Computed values

Calculations on Ta3V10S24 (Cm) with r2SCAN meta-GGA yield a G-modulus of 33 GPa and a tensile modulus of 78 GPa.
Calculations on CaGa₄O₇ (C2/c) with HSE06 hybrid DFT yield a theoretical direct band gap of 4.45 eV, a theoretical E_gap with SO coupling of 4.45 eV, a density ρ of 4.38 g/cm^3 and an energy relative to competing phases of -21 meV/atom.
With r2SCAN meta-GGA, we obtain for In₂TeSe₄ (I4/m) an ion-clamped dielectric constant (r²SCAN) of 9.05.
With r2SCAN meta-GGA, we obtain for a dilute Cu impurity in Ti₈N₇ (P4₃32) a Cu solution enthalpy of 2.83 eV, an enthalpy of solution of Cu at saturation of 2.83 eV, a volume change per Cu solute atom of 0.2 Å3 and a change in heat of solution ΔH_sol on going from the elemental reference to saturation of 0.00 eV.
With r2SCAN+rVV10, we obtain for RbSiF₅ (P2₁) a total magnetic moment per atom of 0.00 μ_B/atom.
With r2SCAN meta-GGA, we obtain for Ti₂W₂AlC₃ (P6₃/mmc) (remark: the magnetic order is undecided) a largest local moment of 0.10 μB, a spontaneous magnetization of 0.08 T and an unsigned degree of spin polarisation at EF of 2 %.
With HSE06 hybrid DFT, we obtain for Cd₂SiO₄ (cadmium orthosilicate) (Fddd) a theoretical direct band gap of 3.32 eV and a theoretical E_gap with SO coupling of 3.21 eV.
Calculations on LiCaGaN₂ (P2₁/c) with r2SCAN meta-GGA yield a V/N of 11.7 Å³ per atom.
With r2SCAN meta-GGA, we obtain for OsTeS (P2₁3) a density ρ of 10.47 g/cm^3, an energy relative to competing phases of 89 meV/atom and a cohesive energy (E_coh) of 4.65 eV atom⁻¹.
Calculations on TlAsS₃ (Immm) with HSE06 hybrid DFT yield a theoretical bandgap energy of 1.96 eV.
Calculations on GdO₂ (C2/m) with r2SCAN+rVV10 yield a formation energy from the elements of -3.19 eV atom⁻¹.
With r2SCAN, averaged at 300 K, over all directions, we obtain for CaSnF₆ (P2₁/c) an average hole effective mass of 34.39 m₀.
With r2SCAN+rVV10, we obtain for Zn₃TiGe₂O₉ (P3̄) a CBM effective mass of 0.86 m₀.
Calculations on ZnGa₂GeAsP₃ (Cmc2₁) with r2SCAN meta-GGA yield an effective static dielectric constant seen by a point charge of 12.3.
Calculations on Li₂MgC₃ (P4̄n2) with r2SCAN, without spin-orbit coupling, over all directions yield a CBM effective mass of 0.43 m₀.
With r2SCAN meta-GGA, we obtain for NaReN₂ (P6₃/mmc) an E_form of the lowest-energy stoichiometric antisite pair of 11.17 eV.